DFT results

Crystal	Space group	Case	Theory	Direction-averaged hole mass mh (harmonic mean) [mₑ]
monoclinic Mg2HgC3N6	C2/m	-	mTASK	0.868
cubic Ba2BiTaO6	Fm-3m	pressurized to 2.5 GPa	r2SCAN	0.353